formula; system; theory; remark; result
O2 interstitial in amorphous InGaZnO4; at the edge of a void, settling at charge 0 as a triplet O2 molecule attached by a 2.62 Å O–In bond, the remaining O having zero metal coordination; r²SCAN; "a learned potential made the glass; not checked against measurements, and a related check on crystals missed; one site in one model; includes a lasting rearrangement of the glass"; "transition level below conduction band (0/-2) 0.56 eV; transition level below conduction band (-1/-2) 0.66 eV"
OH-terminated α-cristobalite SiO2(101) (4.9 single silanols/nm²); etch step (*O)3Si(OH) + HF(g) → (*O)2SiF(OH) + *OH (HF breaking the Si-O back bond), surface unit cell of 1.63 nm²; ωB97M-V//r2SCAN+rVV10; "r2SCAN+rVV10 missed its lab check on barriers; a higher saddle may lie on the way"; "activation barrier (from the adsorbed state) 1.41 eV; transition-state energy (relative to the separated reactants) 0.78 eV; reverse barrier 0.63 eV"